Simulation summary

Rh(cyclohexa-1,3-diene)_ads + O_ads → Rh(cyclo[CH₂CHCHCHCHCH])_ads + OH_ads on the (100) facet of rhodium, chd: 1,3-cyclohexadiene by harmonic transition-state theory on rev-vdW-DF2 (remark: this method missed its lab check on barriers; a bond is so stretched that an adsorbate may be little more than its pieces; a lower path, on which other bonds change too, may exist) → log10 of the site-normalized backward rate constant in s⁻¹ at unit coverages, 300 °C -0.1